Calculated properties

formula; symmetry; system; theory; remark; result
Sn2SrCaO6; P4/mmm; -; MACE-MPA-0 (machine-learned potential); without LO-TO splitting; top zone-centre optical mode 773 1/cm
Nb2MgPbSr2O9; P-3m1; at 10 GPa; HSE06@PBE; -; calculated direct gap Eg,dir 5.016 eV
ordered Hf0.25Zr0.75O2; Pmmm; at 3 GPa; optB86b-vdW; doubtful; orientationally averaged effective hole mass (harmonic average) 0.716 m_0
AlGa3N2As2; P3m1; at 10 GPa; PET-MAD-S 1.6 (machine-learned potential); -; volume 15.2 Å3/atom